DFT results

At the PET-MAD-S 1.6+D3(BJ) (machine-learned potential) level, an atomically thin sheet of RhSbSe4 (space group C2/m) (1 layer) shows an enthalpy of formation of -0.3 eV/atom.

At the PBEsol level, Na4Al2Sc2Te5Se3 (space group Cm) shows an enthalpy of formation of -1.0 eV/atom.

According to r2SCAN, Mg3Si2 (space group P43212) has an enthalpy of formation of 0.0 eV/atom.

At the HSE06 level, SrRh2As2 (space group P21/c) (remark: doubtful: it includes the strain energy of another functional's geometry) shows an enthalpy of formation of -1.0 eV/atom.

At the PBEsol level, Al4InP2Sb3 (space group Imm2) shows an enthalpy of formation of -0.2 eV/atom.

According to AM05, Hf2Ta5C7 (space group R-3m) (remark: doubtful: it includes the strain energy of another functional's geometry) has an enthalpy of formation of -0.8 eV/atom.

At the TM level, Ca2O2Cl3 (space group C2/m) (remark: doubtful: it includes the strain energy of another functional's geometry) shows an enthalpy of formation of -2.0 eV/atom.

According to r2SCAN+D3(BJ), an atomically thin sheet of Bi2In2Sb2Te9 (space group C2/m) (1 layer) has an enthalpy of formation of -0.2 eV/atom.

According to RPA@PBEsol, Co2Ni5Pd (space group Pm) (remark: doubtful: it includes the strain energy of another functional's geometry) has an enthalpy of formation of 0.0 eV/atom.

At the PBEsol level, CdIn8 (space group I4/mmm) shows an enthalpy of formation of 0.0 eV/atom.

According to WC, Co4PdNi (space group P-6m2) (remark: doubtful: it includes the strain energy of another functional's geometry) has an enthalpy of formation of 0.1 eV/atom.

According to PBEsol, Cd2SnPbP4 (space group I-4) has an enthalpy of formation of 0.0 eV/atom.

At the SevenNet-0 (machine-learned potential) level, NaTiAlTaO6 (space group R3) shows an enthalpy of formation of -2.7 eV/atom.

According to HSE06, Be2Mg4Te3Se2S (space group Cm) has an enthalpy of formation of -1.0 eV/atom.

According to r2SCAN+SOC, SrPt3Si2 (space group P6/mmm) has an enthalpy of formation of -0.9 eV/atom.

According to HSE06, Zr2Ta2WC5 (space group C2/m) (remark: doubtful: it includes the strain energy of another functional's geometry) has an enthalpy of formation of -0.7 eV/atom.

At the PET-MAD-S 1.6 (machine-learned potential) level, YPd2Sn (space group P63/mmc) shows an enthalpy of formation of -0.9 eV/atom.

At the rev-vdW-DF2 level, Pd2CuAl3 (space group P4/mmm) (remark: doubtful: it includes the strain energy of another functional's geometry) shows an enthalpy of formation of -0.7 eV/atom.

According to MS1, Cs3Au2Br (space group P4/mmm) has an enthalpy of formation of -0.8 eV/atom.

According to LDA, Ti4In2C (space group I41/amd) (remark: doubtful: it includes the strain energy of another functional's geometry) has an enthalpy of formation of -0.5 eV/atom.

According to PBEsol, WPt9In2 (space group P4/mmm) has an enthalpy of formation of -0.4 eV/atom.

At the PET-MAD-S 1.6+D3(BJ) (machine-learned potential) level, Cs4PbGe3Sb4 (space group Cm) shows an enthalpy of formation of -0.4 eV/atom.

According to PBEsol, SrAu6Ge (space group R-3m) has an enthalpy of formation of -0.2 eV/atom.

At the PET-MAD-S 1.6 (machine-learned potential) level, AuCu3 (space group I4/mmm) shows an enthalpy of formation of 0.0 eV/atom. In the lab, AuCu3 (phase not stated) shows a formation enthalpy of -0.0742 eV/atom (298.15 K).

According to HSE06, BaMgS2 (space group Pmmn) has an enthalpy of formation of -1.9 eV/atom.

According to PET-OMAD-S (machine-learned potential), TiTaW4 (space group Cmmm) has an enthalpy of formation of -0.1 eV/atom.

According to HSE06, Ca3Ag3AsSb2 (space group P-62m) (remark: doubtful: it includes the strain energy of another functional's geometry) has an enthalpy of formation of -0.8 eV/atom.

According to PBEsol, Au4In (space group I4/m) has an enthalpy of formation of -0.1 eV/atom.

At the MACE-MPA-0 (machine-learned potential) level, BaSrCuSi2O7 (space group P21) shows an enthalpy of formation of -2.7 eV/atom.

According to PBEsol, CuMgP2O7 (space group C2/c) has an enthalpy of formation of -2.1 eV/atom.

At the N12 level, SiGeS2Se2 (space group P21) (remark: doubtful: it includes the strain energy of another functional's geometry) shows an enthalpy of formation of -0.4 eV/atom.

According to TM, BiSbV2O8 (space group I-4) has an enthalpy of formation of -2.0 eV/atom.